Computed values

According to HSE06 on r2SCAN geometries, a Zn atom (bonded to 3 O; to 4 O without the defect; 1.61 Å from the defect) at an O vacancy (charge 0; the missing O was bonded to 2 In and 2 Zn; nearest metals Zn at 1.6 Å, In at 1.7 Å, In at 2.4 Å, Zn at 2.4 Å and Zn at 3.7 Å) in amorphous In-Ga-Zn oxide (In:Ga:Zn = 2:1:3) (remark: such values missed their lab check; a learned potential made the glass) has a nuclear quadrupole coupling constant C_Q of ⁶⁷Zn of -12.7 MHz. According to a mean-field microkinetic model on optB88-vdW//rev-vdW-DF2 (worse than guessing on published processes), thermal ALD, film: RhAl, starting surface: RhAl(110), mixed Al/Rh termination, pulse sequence: Rh(CH₂CHCH₂)(CO)₂, Al(C₂H₅)₃ (doses: 10 Pa for 2 s then 100 Pa for 10 s, with 5 s purges) (remark: this model missed its lab check; the model has no sink for the precursor's carbon, so any that stays limits growth; no growth of RhAl, with solid C favoured; that may be false, as this functional puts deposition too far uphill; not yet steady) has a net Al deposition per ALD cycle at 400 °C of 0.0083 atoms/nm² and a net Rh deposition per ALD cycle at 400 °C of 0.0076 atoms/nm². According to r2SCAN+rVV10, the P21/c monoclinic phase of HfO₂ with Ca dopants on 6.25% of cation sites and Mo co-dopants on 6.25% (zero stress, one Hf₂₈Ca₂Mo₂O₆₄ special quasirandom structure (SQS)) has a ρ of 9.518 g/cc and an ω_eff of the polar phonons of 332 1/cm. According to LAK ΔSCF on r2SCAN geometries, a Zn atom (neighbours O at 1.96, 2.01, 2.02, 2.15 and 2.23 Å; nearest metal Ga at 2.89 Å) in amorphous multicomponent oxide with In, Ga and Zn cations in a mole ratio of 2:2:1 (melt-quench model no. 3, without defects) (remark: not checked against measurements; a learned potential made the glass) has a Zn 2p BE shift vs. mean Zn BE of the defect-free film of 0.03 eV. At the ωB97M-V/SMD//B3LYP-D4 level, the aqueous oxidation of the Si-Si bond of SiH(SiH3)2-SiH3 (a cluster model of silicon) by HOCl (3 further explicit waters, etchant at 1 mol/L, one-step oxidation) (remark: this method missed its lab check; the change with temperature is unreliable) shows an effective activation Gibbs energy at 80 °C (maximum rise above the lowest preceding minimum, reactants included) of 117.9 kJ mol⁻¹ and a common logarithm of the transition-state theory (TST) rate per bond per second in 1 molar etchant at 80 °C of -4.6. According to r2SCAN+rVV10, the band of the Ge-H stretch of GeH bonded to Ge and two Si (2 modes per cell) at the reacting site after the step H* + H* → H2(g) (with one atom from each of two neighbouring top atoms that aren't dimerised (GeH-H and GeH-H); each site atom also has an outer H) on Si(001)(2×1)-H (cell area 2.4 nm²) (remark: the product may have lower forms) has a harmonic wavenumber of the lowest mode in the band of 2071 1/cm, an ω_harm (highest mode of the band) of 2077 1/cm, an ω_harm for an E-field along the surface normal of 2077 1/cm and a harmonic vibrational frequency (E ∥ surface) of 2071 1/cm. At the transition-state theory on optB88-vdW//r2SCAN+rVV10 level, the reaction Hf(OtBu)4 → Hf(OtBu)3* + OtBu* (Hf(OtBu)4 = tetrakis(tert-butoxo)hafnium) at a full inhibitor layer of bis(dimethylamino)dimethylsilane (bound by SiMe2(NMe2)2 → SiC6H17N2* + ½ H2; 1.9 per nm²) on bare Ru(0001) (1.57 nm² cell, gas at 10 Pa) (remark: not checked against measurements; from a constrained structure, not a true saddle; the inhibitors move aside, over an unknown barrier; with estimated vibrations) shows a log10 of the surface reaction rate constant relative to the adsorbed state, k in s⁻¹, T = 250 °C of -28.4. According to HSE06-D3(BJ)//r2SCAN+rVV10, the etch step (*O)3Si(CF3) + HF(g) + H2O(g) → (*O)2SiF(CF3) + *OH + H2O(g) (HF breaking the Si-O back bond, with H2O as the proton's relay) on single-silanol-terminated (101) surface of α-cristobalite SiO₂ with a hydroxyl density of 4.9 nm⁻² (1.63 nm² surface cell) (remark: the saddle may be that of another motion) has a theoretical E_gap (thin slab, incl. surface states, TS) of 7.55 eV. According to RPBE//rev-vdW-DF2, the reaction Ti(CH3)2Cp2* → Ti(CH3)Cp2* + CH3* on Si-terminated C54-TiSi2(111) (remark: this method puts whole depositions too far uphill) has a Δ_rE for separately adsorbed species of -0.53 eV. According to r2SCAN + defect scattering theory, interstitial H in RuSi [Pm-3m] (remark: not checked against measurements; may not be converged with the cell's size) has a dρ_0/dc (c → 0) of 1.51 μΩ cm per at.%. At the ωB97X-D3(BJ) level, the transition state of the gas-phase oxygen transfer Co(CO)3 + N2O → CoO(CO)3 + N2 (doublet path, step 2 of 2) (remark: spin-contaminated) shows a d(N–O) for the bond broken by the reaction of 1.50 Å, a Mayer bond order (MBO) of the N–O bond cleaved during the reaction of 0.78, a cobalt–oxygen distance for the bond that the reaction forms of 1.85 Å and a Mayer bond order for the cobalt–oxygen bond established in the course of the reaction of 0.70. At the GGA-PBEsol level, a substitutional Ir impurity in α-Ta (remark: this method missed its lab check) shows a hydrostatic strain-induced shift in formation energy at ΔV/V = -1.5% of -98 meV, a hydrostatic strain-induced shift in formation energy at ΔV/V = +1.5% of 97 meV, a formation energy shift under -2% in-plane biaxial strain on (110) of -123 meV, a formation energy shift under +2% in-plane biaxial strain on (110) of 123 meV, a formation energy relative to the unstrained crystal at -1% strain under [100] uniaxial stress of -17 meV and a formation energy relative to the unstrained crystal at +1% strain under [100] uniaxial stress of 18 meV. According to DFT-LDA, Ba-alloyed SrTiO₃ perovskite with 3 Ba on the Sr sublattice per 4 formula units (lowest arrangement found, (001) film at -1% biaxial strain, space group P4mm, pseudocubic axes a ≤ b, single domain at 0 K and fixed strain) (remark: the same calculation in r2SCAN+rVV10 missed its lab check; functionals give different space groups; for one orientation of the dopants; the cell is polar, so this may be a frozen ferroelectric's response; omits the quantum motion that keeps real SrTiO3 non-polar) has a directionally averaged static relative permittivity ε_r of 226, an out-of-plane static dielectric constant of 45.4, a static dielectric constant along a of 316, a static ε_r along b of 316 and a static k value in the c direction of 45.4. According to HSE06 on r2SCAN geometries, a Zn atom (neighbours O at 1.91, 1.94, 1.96 and 2.00 Å; H at 1.98 Å; nearest metal Zn at 2.91 Å; 1.98 Å from the defect) at interstitial H (charge 0; as H on metal; nearest metals Zn at 1.8 Å, Zn at 1.8 Å, Zn at 2.0 Å, Zn at 2.6 Å and Ga at 2.8 Å) in a-GaZnO (Ga:Zn = 1:2) (remark: a learned potential made the glass; the structure isn't a minimum in HSE06; this form is never the stable one in HSE06) has an integrated s spin density within the atom's PAW sphere of -0.008 electrons, a p contribution to the atom's net spin in its projector augmented-wave (PAW) sphere of -0.006 electrons and a net spin of d character in the atom's projector augmented-wave sphere of 0.044 electrons. At the PBEsol (partly with r2SCAN force constants) + T-matrix and Boltzmann transport level, a Cr-for-Si substitution in β-Si₃N₄ (1×10^20 uncharged defects per cm³, each with 2 unpaired electrons, mean over directions) (remark: the same calculation in r2SCAN missed its lab check; leaves out scattering by the defect's spin or reorientation; this method makes the pure crystal's conductivity far too high) shows a phonon thermal conductivity k_ph at 300 K for a Casimir length of 20 nm of 17.4 W/mK, a phonon thermal conductivity k_ph at 300 K for a Casimir length of 100 nm of 33.6 W/mK and a phonon thermal conductivity k_ph at 300 K for a Casimir length of 1000 nm of 58.6 W/mK. At the HSE level, a F-for-O substitution in monoclinic HfO₂ [P2₁/c, No. 14] (Wyckoff position 4e, coordinated by 3 Hf and 1 O at an average distance of 2.19 Å) (remark: a charge may not be stable; this method missed its lab check on levels) shows an E_ZPL (hole capture, initial charge 0) of 5.50 eV, a reorganisation energy λ for hole capture by a centre of charge 0 of 0.99 eV, an average phonon energy ⟨ħω⟩ for hole trapping at a defect of charge 0 of 64 meV, a HR factor S, lower limit (h⁺ capture, charge state 0) of 15.5, a classical barrier ΔE_b for non-radiative hole capture in the 0 charge state of 5.14 eV and a PL band maximum ħω_max for radiative capture of a VBM hole in charge state 0 of 4.51 eV. According to HSE06 on r2SCAN geometries, an O atom (bonded to 1 In and 2 Ga; 3.58 Å from the defect) at interstitial H (charge +1; as a hydroxyl; nearest metals Ga at 2.4 Å, Ga at 2.5 Å, Ga at 2.6 Å, Ga at 2.6 Å and In at 2.7 Å) in amorphous multicomponent oxide with In, Ga and Zn cations in a mole ratio of 1:4:1 (remark: such values missed their lab check; a learned potential made the glass) has a ¹⁷O NMR quadrupolar coupling parameter C_Q of 3.74 MHz. According to LC-ωPBE-D3(BJ)/SMD//B3LYP-D4 with no outer waters, the aqueous conversion of [Ga(HO2)(OH)(H2O)4]⁺ (octahedral, singlet, ligand bound by 1 O, protonated at O) to [Ga(HO2)(OH)(H2O)3]⁺ (trigonal bipyramidal, singlet, ligand bound by 1 O, protonated at O) (balanced by liquid water; ligand, in any protonation state: peroxide) (remark: not checked against measurements) has a ΔG° at 25 °C of 5.6 kJ mol⁻¹. According to rev-vdW-DF2 on r2SCAN+rVV10 geometries, one CO2 molecule in porous low-k organosilicate glass (SiCOH) with two methyl groups per three Si atoms (simulated as Si₂₇C₁₈O₄₅H₅₄) (lowest-energy site in one cell, centered 2.71 Å from the nearest atom of the pristine glass, shortest contact O–H 2.76 Å) (remark: not checked against measurements; the glass is a bond-switching model) has a solution energy E_sol (gas-phase reference, negative = bound) of -0.36 eV. According to r2SCAN+rVV10, a Br atom (bonded to Ti, and to Al of the surface; one of 4 alike) of intact adsorbed TiBr4 on clean NiAl(110) surface (adsorbed at an areal density of 1.08/nm²) has a length of the Br–Ti bond of 2.53 Å, an adsorbate–surface Br–Al bond length of 2.62 Å and a height along the surface normal, measured from the adsorbate-free slab's topmost heavy atom of 2.7 Å. According to rev-vdW-DF2//r2SCAN+rVV10, the reaction Cl* + H* → HCl(g) (recombinative desorption) at neighbouring atoms of two dimers in one row (Si-Cl and Si-H) on otherwise clean Si(001)-2×1 in which one Ga atom replaces the first atom's dimer partner (2.36 nm² surface cell) (remark: r2SCAN+rVV10 missed its lab check on barriers) has an activation energy barrier (E_a) of 2.41 eV, an energy barrier of the reverse surface reaction, from adsorbed products of 0.22 eV and a maximum uphill energy along the full pathway through desorption, from any state to any later one of 2.61 eV. According to ωB97X-D3(BJ), gaseous IrCp(PH3) (name: (cyclopentadienyl)(phosphine)iridium) has a q_Hirshfeld(Ir) of -0.08 e, a Hirshfeld partial charge on the cyclopentadienyl (Cp) ligand of -0.04 e, a phosphine Hirshfeld charge of 0.12 e, a Hirshfeld spin population ρ_spin(Ir) of 1.48, a Hirshfeld spin population of the cyclopentadienyl (Cp) group of 0.37 and a Hirshfeld spin population (N_α − N_β) of the phosphine moiety of 0.15. According to TASK on r2SCAN geometries, 3C-SiC (F-43m) with Ga on 0.926% of the Si sites (4.5×10²⁰ cm⁻³) (periodic array of neutral dopants, at the undoped r2SCAN lattice, no spin-orbit coupling) (remark: not checked against measurements) has an E_VBM − E_F of 0.055 eV and a conduction band minimum relative to the Fermi level of 2.007 eV. According to r²SCAN, N on O's site in amorphous Ga-Zn oxide (Ga:Zn = 1:5) (at an O site originally bonded to Zn at 1.89 Å, Zn at 1.94 Å, Zn at 1.96 Å, Zn at 2.19 Å) (remark: a learned potential made the glass; not checked against measurements, and a related check on crystals missed; one site in one model) has a (−/+) level relative to the valence band maximum of 0.75 eV. According to PBE0-D3(BJ)//ωB97X-D3(BJ), the RuF(CO)₄⁺ + F + 2e⁻ channel in electron ionization of gaseous RuF₂(CO)₄ (remark: not checked against measurements) has a thermodynamic threshold (T = 0 K) of 11.38 eV. According to ωB97M-V/SMD//B3LYP-D4, the aqueous scission of the silicon–germanium bond in SiH₂(GeH₃)-GeH₃ (a molecular model for SiGe) by HF in the presence of H₃O⁺ (microsolvated by 3 additional H2O, c(preassociated etchant) = 1 mol/L, direct path without an adduct) (remark: this method missed its lab check) has a ΔE_el(separated reactants → reactant complex) of -24.2 kJ mol⁻¹, an electronic energy of the transition state relative to the separated reactants (Si-F forms, Si-Ge breaks and 3 H transfers) of 59.8 kJ/mol and an electronic energy of the post-reaction complex with respect to the separated reactants of -90.4 kJ mol⁻¹. According to r²SCAN, interstitial hydrogen near the interface between amorphous Al₂O₃ and the underlying amorphous InGa₃Zn₂O₈ (0.6 Å from interface 1 in a-InGa₃Zn₂O₈, bonded to 1 O for q = +1 and to 1 Ga + 1 Zn for q = -1, E_F at the VBM of a-InGa₃Zn₂O₈, relative to H₂ molecules) (remark: one site in one model; its depth differs with its charge; not checked against measurements) has a formation energy of the -1 charge state of 2.99 eV. According to PBEsol + Boltzmann transport with a constant mean free path, Pt₂Al₃ [P3̄m1, No. 164] (geometry optimized at the r²SCAN level) (remark: not checked against measurements) has a transverse ordinary magnetoresistance Δρ/ρ_0 (three-axis mean, B × mean free path = 100 T·nm) of 0.57 %, a transverse ordinary magnetoresistance Δρ/ρ_0 (three-axis mean, B × mean free path = 1000 T·nm) of 18 %, an orbital LMR at B × MFP = 100 T nm (mean of three axes) of 0.24 % and an orbital LMR at B × MFP = 1000 T nm (mean of three axes) of 6.1 %. According to HSE06 on r2SCAN geometries, an H atom (of a hydroxyl; nearest O at 1.043 and 1.45 Å; its O has Ga at 2.02 Å (which has 3 O), In at 2.19 Å (5 O), In at 2.29 Å (7 O)) at interstitial H (charge -1; as a hydroxyl; nearest metals Ga at 2.4 Å, In at 2.7 Å, In at 2.7 Å, In at 2.8 Å and In at 2.8 Å) in amorphous multicomponent oxide with In, Ga and Zn cations in a mole ratio of 2:1:1 (remark: such values missed their lab check, which had only other elements; a learned potential made the glass; metals trap two of the electrons, and in HSE06 such forms are almost never as stable as charge +1) has a ²H QCC (C_Q) of 0.113 MHz and an asymmetry parameter η of the electric field gradient tensor of 0.05. According to a collision-limit estimate on ωB97M-V//PBE0-D3(BJ), the gas-phase reaction AlMe2Cl(CO) → AlMe2Cl + CO (remark: not checked against measurements; at the collision or kT/h limit) has a log10 of the upper-bound first-order rate constant (s⁻¹) in the high-pressure limit at 200 °C of 13.0. According to rev-vdW-DF2, a stack of α-In2Se3 (fourfold side down), α-In2Se3 (fourfold side up) and α-In2Se3 (fourfold side down) (bottom to top) in AbBcA CaBbC AbBcA stacking (sites lettered from the bottom, anions in capitals) (remark: not checked against measurements) has a VBM energy with the top-side vacuum level set to zero of -6.430 eV and an E_CBM − E_vac (top side) of -6.086 eV. At the scalar-relativistic r2SCAN level, an isolated neutral In–Lu atom pair (lowest electronic state found, unrestricted calculation) shows a ⟨S²⟩(R = 2.6 Å) of 2.13.